compound, symmetry, system, method, result
Tl2VCS (11-20) surface, "P-6m2, no. 187", 3.5 Å thick layer, GGA-PBEsol, electron affinity 3.3 eV
inverse spinel MgGa2O4, "Imma, no. 74", "point defect Zn(Ga) (4-fold site), 1 in every 16 substituted", r²SCAN, net spin moment of the cell 1 μB; largest spin moment on one atom 0.154 μB